We ran r2SCAN meta-GGA on barium titanate (space group C222$_1$) and found that its unit-cell parameter a is 5.762 Å, its b-axis lattice constant is 9.915 Å and its lattice parameter c is 13.99 Å. When the aluminum arsenide (110) surface (slab thickness = 10.0 Å) is calculated with PBE0@PBE, the calculated E$_g$^dir is 2.621 eV. In the lab, bulk AlAs (F-43m) shows a smallest direct gap of 3.02 eV (300 K). We ran MS0 on the point defect $\mathrm{P_{Ru}}$ (q = 0) (11-fold site) in P$_4$Ru$_6$Y (space group P$\bar{6}$m2) (supercell size: 33 atoms, reference: pure elements) (remark: doubtful: it includes the strain energy of another functional's geometry) and found that its E$_f$ is 2.1 eV. We ran LDA (VWN) on a two-dimensional crystal of HfScTe$_4$ (space group P2/m) (3L) and found that its near-Fermi-level density of states (DOS, window half-width ≈ 0.2 eV) is 0.366 states/eV per atom. When the CuLaS$_2$ (100) surface (space group Pnma) (slab thickness = 7.2 Å) is calculated with r2SCAN meta-GGA, the specific surface energy is 0.5 J m⁻². When BiSc$_2$Se (space group R3m) is calculated with r2SCAN meta-GGA, the average volume per atom is 24 Å³ per atom. We ran r2SCAN meta-GGA on the point defect $\mathrm{Ga_{Sn}}$ in Cs$_2$SnTe$_4$Zn (space group I$\bar{4}$2m) (1 in every 4 substituted) and found that its unit-cell parameter a is 9.164 Å, its lattice parameter c is 7.373 Å, its avg. dopant–NN distance (4 neighbors) is 2.659 Å and its volume change per atom is -1.217 %. We ran r²SCAN+rVV10 on Ba$_3$Nb$_2$O$_7$ (space group I4/mmm) and found that its near-Fermi-level density of states (DOS, window half-width ≈ 0.4 eV) is 0.248 states/eV per atom. We ran rVV10 on a (100) film of SrRhZn (about 9 Å thick (on the ordered crystal's own axes), with Co for the outermost Rh) (remark: doubtful) and found that its near-Fermi-level density of states (DOS, window half-width ≈ 0.2 eV) is 0.643 states/eV per atom. When the Ca$_2$Sr$_2$Zn$_3$ (10$\bar{1}$1) surface (space group R$\bar{3}$m) (slab thickness = 8.9 Å) is calculated with HSE06 hybrid DFT, the calculated band gap is 0.0 eV. When the H$_6$PtSr$_2$ (110) surface (space group Cmce) (slab thickness = 5.1 Å) is calculated with rev-vdW-DF2, the IP is 4.6 eV. We ran HSE06 hybrid DFT on the CaCdHP (11$\bar{2}$0) surface (space group P6$_3$mc) (slab thickness = 8.4 Å) and found that its calculated E$_g$^dir is 2.403 eV. We ran HSE06+D3(BJ) on Br substituting for S (site 3 of 4) in TiSn3S8 (space group P-3m1) (1 in 24) (remark: doubtful) and found that its net spin magnetic moment per cell is 0.500 Bohr magnetons and its maximum spin magnetic moment on a single atom is 0.062 Bohr magnetons. We ran r2SCAN meta-GGA on ordered Hf$_{0.25}$Ti$_{0.75}$Si (space group Pmc2$_1$) and found that its near-Fermi-level density of states (DOS, window half-width ≈ 0.4 eV) is 0.351 states/eV per atom. When the point defect $\mathrm{Si_{V}}$ in A15 PdV$_3$ (space group Pm$\bar{3}$n) (1 in every 24 substituted) is calculated with r2SCAN meta-GGA, the near-Fermi-level density of states (DOS, window half-width ≈ 0.4 eV) is 1.154 states/eV per atom. When ordered In$_{0.5}$Ga$_{1.5}$S$_3$ (space group P1) is calculated with r2SCAN meta-GGA, the mass per unit volume is 3.748 g/cm^3, the mean distance to the closest neighbouring atom is 2.275 Å, the unit-cell parameter a is 6.575 Å, the b-axis lattice constant is 6.606 Å, the lattice parameter c is 7.091 Å and the avg. distance from Ga to its 4 NNs is 2.293 Å. When vanadium at the niobium position in C$_2$Nb$_2$Ta (space group R$\bar{3}$m) (1 in every 14 substituted) is calculated with r²SCAN+SOC (remark: doubtful: it includes the strain energy of another functional's geometry), the substitutional energy is 0.3 eV. We ran DFT-LDA on a sheet of TiCl2 (space group R3m) (2 layers) and found that its IP is 4.5 eV. We ran r2SCAN meta-GGA on the point defect $\mathrm{O_{i}}$ (q = 0) in Ba$_2$LaO$_6$Ta (space group R$\bar{3}$) (30 atoms per supercell) and found that its max. displacement of host atoms is 0.774 Å. We ran DFT (PBEsol) on the AsHfRh (10$\bar{1}$0) surface (space group P$\bar{6}$2m) (slab thickness = 5.7 Å) and found that its specific surface energy is 2.1 J m⁻². We ran HSE06 hybrid DFT on Cu$_2$F$_2$OSeSr$_2$ (space group P4mm) and found that its average volume per atom is 16 Å³ per atom. We ran TM on I substituting for S in V2CS (space group R-3m) (1 in 7) and found that its near-Fermi-level density of states (DOS, window half-width ≈ 0.4 eV) is 0.657 states/eV per atom. We ran HSE06 hybrid DFT on the Cl$_3$FrTl$_2$ (100) surface (space group I4/mmm) (slab thickness = 4.7 Å) and found that its EA is 1.5 eV. We ran MS-PBEl on the point defect $\mathrm{S_{i}}$ (q = 0) in InS$_6$Ti$_3$ (space group P$\bar{3}$m1) (supercell size: 30 atoms, reference: pure elements) (remark: doubtful: it includes the strain energy of another functional's geometry) and found that its E$_f$ is 0.2 eV. When the point defect $\mathrm{Va_{S}}$ (q = 0) (site 3 of 3) in ordered CdS$_{0.75}$Se$_{0.25}$ (space group Pm) (supercell size: 32 atoms, reference: pure elements) is calculated with HSE06 hybrid DFT, the E$_f$ is 3.1 eV. When the BaP$_2$Pt$_2$Y (11$\bar{2}$0) surface (space group P$\bar{3}$m1) (slab thickness = 8.2 Å) is calculated with r2SCAN meta-GGA, the specific surface energy is 1.2 J m⁻². When AlAsCdSe (space group R3m) is calculated with DFT (PBEsol), the calculated E$_g$^dir is 1.032 eV. When the (110) surface of MgHfNiZn (space group F-43m) (8.9 Å film) is calculated with r²SCAN+rVV10, the near-Fermi-level density of states (DOS, window half-width ≈ 0.2 eV) is 0.565 states/eV per atom. We ran HSE06 hybrid DFT on the BeLiN (001) surface (space group P2$_1$/c) (slab thickness = 9.4 Å) and found that its calculated band gap is 2.7 eV. We ran r²SCAN+SOC on the Au$_3$LaSr (010) surface (space group Cmcm) (slab thickness = 14.3 Å) (remark: doubtful: it includes the strain energy of another functional's geometry) and found that its specific surface energy is 0.7 J m⁻². When the point defect $\mathrm{Pd_{Te}}$ (q = 0) (5-fold site) in LaPd$_6$Te$_2$ (space group Cm) (supercell size: 36 atoms, reference: pure elements) is calculated with HSE06 hybrid DFT (remark: doubtful: it includes the strain energy of another functional's geometry), the E$_f$ is 2.5 eV. When the Al$_4$V$_2$Y (101) surface (space group I4/mmm) (slab thickness = 4.1 Å) is calculated with DFT (PBEsol), the near-Fermi-level density of states (DOS, window half-width ≈ 0.2 eV) is 1.144 states/eV per atom.